Relaxed structures from a DFT study of the aqueous cleavage of the Al-N bond of Al(OH)2(H2O)-NHAl(OH)2(H2O) (a cluster model of AlN) by NH3; 3 further explicit waters

They can include metastable forms and fragments. Learned potentials proposed many of the starting structures.

An intermediate (2 Al, 18 H, 2 N and 9 O atoms, singlet), relaxed in B3LYP-D4 in a continuum of water:
31
pbc="F F F"
O -1.498 2.327 -2.489
Al 1.058 -0.204 -1.449
O 2.714 -0.75 -1.23
O 0.803 0.959 -2.749
N 0.443 0.729 0.104
Al -0.396 -0.282 1.547
O 0.182 -1.948 1.817
O -1.643 0.541 2.498
O -1.728 -0.951 0.226
N 1.017 0.347 2.883
O -3.201 0.999 -0.844
O 0.015 -1.618 -1.654
O 2.83 -2.19 1.149
H -1.873 2.473 -3.37
H -0.296 -2.649 1.355
H 0.994 0.685 -3.657
H 0.402 -2.489 -1.485
H -0.257 1.408 -0.216
H 0.848 -0.054 3.81
H -2.554 0.461 2.187
H 2.858 -1.683 0.304
H -1.218 -1.336 -0.545
H 1.965 0.062 2.617
H 1.039 1.363 3.01
H 3.418 -0.088 -1.274
H 1.214 1.309 0.452
H -2.59 1.499 -1.448
H -0.652 1.822 -2.642
H -3.457 1.637 -0.16
H -2.315 -0.239 -0.164
H 1.879 -2.137 1.417

The products' complex (2 Al, 18 H, 2 N and 9 O atoms, singlet), relaxed in B3LYP-D4 in a continuum of water:
31
pbc="F F F"
O -0.287 3.15 -1.236
Al -1.406 1.761 -1.175
O -0.848 0.173 -1.833
O -3.072 1.907 -0.55
N -2.125 2.341 -3.019
Al 1.724 -1.492 0.811
O 2.96 -2.552 0.093
O 1.706 0.28 0.509
O 0.552 -1.658 -0.773
N 2.962 -1.281 2.454
O -1.913 -0.938 1.677
O 0.407 -2.21 1.803
O -0.726 1.212 0.587
H 0.275 3.269 -0.459
H -0.948 -0.006 -2.777
H -0.014 -0.893 -1.175
H -2.861 1.724 -3.375
H -2.535 3.278 -2.972
H -1.402 2.381 -3.743
H -1.23 0.455 0.996
H 2.291 0.83 1.046
H 0.005 -2.457 -0.804
H 3.863 -0.864 2.205
H 3.179 -2.184 2.886
H 0.237 0.896 0.567
H -2.464 -1.389 1.02
H -3.196 1.727 0.39
H -1.067 -1.477 1.728
H 2.764 -2.865 -0.799
H 2.567 -0.694 3.195
H 0.603 -2.424 2.724
